TiO2 in the amorphous state, reaction Ti-O + HF → Ti-F + H-O of one molecule with one Ti-O bond, at one 1.88 Å bond picked for a low transition state, with the attacked Ti bonded to 6 O, and the leaving O to 3 Ti at angles of 94° and 131° to the bond, before the molecule comes by r2SCAN+rVV10 (remark: a learned potential made the glass) → q_Bader(attacked Ti) 2.30 e, Bader charge on the leaving O atom -1.18 e
amorphous TiSi2O6, reaction Ti-O + H2O → Ti-OH + H-O of one molecule with one Ti-O bond, at one 1.79 Å bond picked as typical, with the attacked Ti bonded to 4 O, and the leaving O to 1 Si and 1 Ti at an angle of 165° to the bond, at the transition state by r2SCAN+rVV10 (remark: a learned potential made the glass; other bonds change too; the attacked bond doesn't fully break) → q_Bader(attacked Ti) 2.29 e, Bader charge on the leaving O atom -1.47 e, Bader charge on the O atom of the molecule -1.23 e, partial charge (Bader) on the transferred H 0.67 e
SrTiO3 in the amorphous state, reaction Ti-O + H2O → Ti-OH + H-O of one molecule with one Ti-O bond, at one 1.78 Å bond picked as typical, with the attacked Ti bonded to 4 O, and the leaving O to 1 Ti and 3 Sr at angles of 99°, 108° and 133° to the bond, with the molecule beside it, before it reacts by r2SCAN+rVV10 (remark: a learned potential made the glass; other bonds change too) → q_Bader(attacked Ti) 2.15 e, Bader charge on the leaving O atom -1.26 e, Bader charge on the O atom of the molecule -1.37 e, partial charge (Bader) on the transferred H 0.64 e